Computed values

1. C-on-Si substitution near the SiO₂/4H-SiC interface in polar-face model 3, 0.8 Å into 4H-SiC from interface 1, the Si face (0001) against SiO₂, site bonded to 3 C + 1 O: hybrid DFT (HSE06) (remark: one site in one model) net spin moment, q = 0 0.00 Bohr magnetons, d_min of the C atom (bond to O, q = 0) 1.470 angstrom, partial charge of the carbon atom from intrinsic atomic orbitals, charge state 0 0.28 e
2. gallium vacancy near the interface of Si₃N₄ with the two polar faces of Al₀.₂₅Ga₀.₇₅N, IF 1, metal-face (0001) Al₀.₂₅Ga₀.₇₅N against Si₃N₄, depth 3.2 Å in Al₀.₂₅Ga₀.₇₅N, NN: 4 N: hybrid DFT (HSE06) (remark: one site in one model; the defect moves or rebonds away from this site) net spin moment, q = +2 1 Bohr magnetons, d_min(N–N) across the vacancy, q = +2 1.25 angstrom, Hirshfeld spin on the main spin-bearing atom, Ga, q = +2 0.18 Bohr magnetons